compound  system  functional  remark  result
amorphous SiO2 with 4.1 OH per 100 Å² of surface  MoO2Cl2 adsorbed on a full inhibitor layer of (dimethylamino)dimethyl(octyl)silane (bound by SiMe2(nOct)(NMe2) + H* → SiC10H23* + C2H7N; 2.8 per nm²), less one molecule per cell,, 1.45 nm² supercell, gas pressure 10 Pa  transition-state theory on rev-vdW-DF2//r2SCAN+rVV10  not checked against measurements; one patch of a glass that a learned potential made; the reference layer relaxed to a lower form; the slab has a lower form; with estimated vibrations  log10 of the equilibrium site occupancy (fraction of sites) by the intact molecule at 400 °C, neglecting reactions -10.5
amorphous WO3 with an OH density of 4.1 nm⁻², as a model of native W oxide  reaction O-H* + Si(nPr)(OMe)3 → O-Si(nPr)(OMe)2* + MeOH (Si(nPr)(OMe)3 = trimethoxy(propyl)silane), 1.46 nm² supercell, gas pressure 10 Pa  transition-state theory on r2SCAN+rVV10  this method missed its lab check on sticking probabilities; a higher saddle may lie on the way; an approximate top, which may be no true saddle; one patch of a glass that a learned potential made; with estimated vibrations  common logarithm of the net per-site reaction rate in s⁻¹ at 150 °C, competition from other reactions ignored 0.5; common logarithm of the net per-site reaction rate in s⁻¹ at 250 °C, competition from other reactions ignored -0.5; common logarithm of the net per-site reaction rate in s⁻¹ at 350 °C, competition from other reactions ignored -1.1; common logarithm of the net per-site reaction rate in s⁻¹ at 450 °C, competition from other reactions ignored -1.6
amorphous TiO2 with 4.1 OH per nm², carrying the product of O-H* + Mo(cht)(CO)3 → O-Mo(CO)3(cht·H)*  reaction Mo(CO)3(cht·H)* + H2 → Mo(CO)2(cht·H)(H2)* + CO, 1.46 nm² cell, gas at 10 Pa  transition-state theory on ωB97M-V//r2SCAN+rVV10  not checked against measurements; one patch of a glass that a learned potential made  Arrhenius-form activation energy for release of the gaseous product from the surface at 250 °C 0.25 eV; log10 k in s⁻¹ for the product desorption step at 250 °C 13.0
amorphous HfO2 with 6.7 OH per 100 Å² of surface  reaction O-H* + HfCpCl3 → O-Hf(C5H5)Cl2* + HCl (HfCpCl3 = trichloro(cyclopentadienyl)hafnium) at a full inhibitor layer of acetylacetone (enol) (bound by Hacac + OH* → C5H7O2* + H2O; 3.3 per nm²), less one molecule per cell,, 1.19 nm² supercell, gas pressure 10 Pa  transition-state theory on optB88-vdW//r2SCAN+rVV10  not checked against measurements; from a constrained structure, not a true saddle; one patch of a glass that a learned potential made; the inhibitors move aside, over an unknown barrier; the true top may be higher; with estimated vibrations  Arrhenius parameter Ea for the rate constant from the adsorbed state at 250 °C 0.89 eV; log10(k/s⁻¹) from the adsorbed state at 250 °C 2.5; lg of the reactive collision probability at the surface at 250 °C -9.9
pristine Cu(111)  reaction C4H7O2* + H2O → nPrCOOH + OH* at a full inhibitor layer of butanoic acid (bound by nPrCOOH → C4H7O2* + ½ H2; 6.1 per nm²), 1.48 nm² surface unit cell  RPBE//r2SCAN+rVV10  r2SCAN+rVV10 missed its lab check on layers' densities and losses; a higher saddle may lie on the way; a lower path may exist  transition-state energy relative to the separated reactants 0.99 eV
pristine W(110)  reaction [C2H6N]* + HfI4 → I* + [C2H6N]HfI3 at a full inhibitor layer of bis(dimethylamino)dimethylsilane (bound by SiMe2(NMe2)2 → SiC4H12N* + C2H6N*; 1.3 per nm²), 1.48 nm² supercell, gas pressure 10 Pa  transition-state theory on optB88-vdW//r2SCAN+rVV10  not checked against measurements; with estimated vibrations  log10 k in s⁻¹ for the product desorption step at 250 °C 11.5
hydroxylated w-ZnO(0001) with 5.6 bridging OH nm⁻²  reaction O-H* + Ru(EtCp)2 → O-Ru(EtCp)* + EtCpH (Ru(EtCp)2 = bis(ethylcyclopentadienyl)ruthenium) at a full inhibitor layer of aniline (bound by aniline + OH* → C6H6N* + H2O; 4.9 per nm²), 1.44 nm² supercell, gas pressure 10 Pa  transition-state theory on r2SCAN+rVV10  not checked against measurements; from a constrained structure, not a true saddle; the final products' energy is unknown; the polar slab has an unscreened field; with estimated vibrations  common logarithm of the net per-site reaction rate in s⁻¹ at 150 °C, competition from other reactions ignored -109.1; common logarithm of the net per-site reaction rate in s⁻¹ at 250 °C, competition from other reactions ignored -88.5; common logarithm of the net per-site reaction rate in s⁻¹ at 350 °C, competition from other reactions ignored -74.5
amorphous Si3N4 with 4.3 NH2 and 4.3 NH per nm²  reaction N-H* + Hf(NMe2)4 → N-Hf(NMe2)3* + HNMe2 (Hf(NMe2)4 = tetrakis(dimethylamido)hafnium) at a full inhibitor layer of 1,2-ethanedithiol (bound by ethanedithiol + NH2* → C2H5S2* + NH3; 3.4 per nm²), 1.16 nm² cell  HSE06-D3(BJ)//r2SCAN+rVV10  not checked against measurements; an unconfirmed saddle; its edge-sharing tetrahedra may be unusually reactive; one patch of a glass that a learned potential made; the reference layer relaxed to a lower form; the slab has a lower form  transition-state energy relative to the separated reactants 1.32 eV; activation barrier from the adsorbed state 2.16 eV; shift of the transition-state energy by the inhibitor, inhibited less uninhibited surface, each at its best site 2.24 eV